r2SCAN+rVV10 predicts that initially bare CoSi2(111), ending in a Si-Co-Si trilayer, after adsorbing 3.6 O per nm² (1.10 nm² cell) (remark: a rebuilt layer, which a real surface needn't reach; from a provisional projection) has an ICOHP(O-Si), mean for added O bonded to 2 Si of -8.02 eV and a mean ICOBI per O–Si bond, added O with 2 Si neighbours of 0.73.